Computed values

Within r2SCAN+rVV10, LiSr2ReN4 in P21/m is found to have a heat of formation of -1.07 eV atom⁻¹.